First-principles data

Q: What does AM05 give for a free-standing 2D crystal of ordered Hf0.25Ti0.25Zr0.5Te2?
A: The formation energy is -0.80 eV/atom.

Task: estimate the DFT-LDA result for InGaTe2 (P63mc).
Answer: formation energy -0.28 eV/atom

Q: What does GGA-PBEsol give for Cu2GaScSe4 (I-4)?
A: The formation energy is -0.69 eV/atom.

Q: What does DFT-LDA give for HfZr3N4 (P4/mmm) (remark: doubtful: it includes the strain energy of another functional's geometry)?
A: The formation energy is -2.16 eV/atom.

Task: estimate the PET-OMat-S (machine-learned potential) result for NiAl2 (No. 225).
Answer: formation energy -0.44 eV/atom

Task: estimate the SevenNet-0 (machine-learned potential) result for Zr5C2N3 (No. 12).
Answer: formation energy -1.42 eV/atom

Task: estimate the PET-MAD-S 1.6 (machine-learned potential) result for Cs2RbBiF6 (No. 225).
Answer: formation energy -2.85 eV/atom

Task: estimate the GGA-PBE result for Ti4Co7Ge6 (No. 229) (remark: doubtful: it includes the strain energy of another functional's geometry).
Answer: formation energy -0.47 eV/atom

Task: estimate the PET-OMAD-S (machine-learned potential) result for Pb4CdSe3Te2 (No. 8).
Answer: formation energy -0.44 eV/atom

Task: estimate the MACE-MPA-0 (machine-learned potential) result for TiGeO4 (P-421m).
Answer: formation energy -2.45 eV/atom

Q: What does DFT-LDA give for Sr2ZrTiO6 (Pmm2) (remark: doubtful: it includes the strain energy of another functional's geometry)?
A: The formation energy is -3.55 eV/atom.

Task: estimate the GGA-PBE result for Ag2H2OS (No. 6) (remark: doubtful: it includes the strain energy of another functional's geometry).
Answer: formation energy -0.22 eV/atom

Task: estimate the PBE+U result for Gd12Fe2In3 (I4/mmm).
Answer: formation energy -0.19 eV/atom

Q: What does DFT-LDA give for CsPbF3 (No. 38) (remark: doubtful: it includes the strain energy of another functional's geometry)?
A: The formation energy is -2.65 eV/atom.

Task: estimate the PBE+D3(BJ) result for MoReS2Se2 (R3m).
Answer: formation energy -0.53 eV/atom

Q: What does PET-OMAD-S (machine-learned potential) give for PbHg2SSe2 (No. 164)?
A: The formation energy is -0.22 eV/atom.

Task: estimate the GGA-PBEsol result for Mo2Nb3N5 (No. 166) (remark: doubtful: it includes the strain energy of another functional's geometry).
Answer: formation energy -1.01 eV/atom

Q: What does GGA-PBE give for Hf2Si2PI (P4mm)?
A: The formation energy is -0.61 eV/atom.

Task: estimate the PW91 result for GeCO4 (No. 9).
Answer: formation energy -1.14 eV/atom

Q: What does GGA-PBE give for TaWS4 (No. 187) (remark: doubtful: it includes the strain energy of another functional's geometry)?
A: The formation energy is -1.00 eV/atom.

Task: estimate the GGA-PBEsol result for Ag2Se (No. 139).
Answer: formation energy 0.01 eV/atom
Experimentally, Ag2Se (P212121) has a formation enthalpy of -9 kcal/mol (298 K).

Q: What does GGA-PBEsol give for Sr2PdAu3Ge4 (No. 24)?
A: The formation energy is -0.58 eV/atom.

Q: What does GGA-PBEsol give for HfSn3O8 (No. 38)?
A: The formation energy is -2.13 eV/atom.

Task: estimate the SevenNet-l3i5 (machine-learned potential) result for InB4As5 (No. 160) (remark: doubtful: it relaxed to a cell whose proportions differ from the given one's by over 8%).
Answer: formation energy 0.02 eV/atom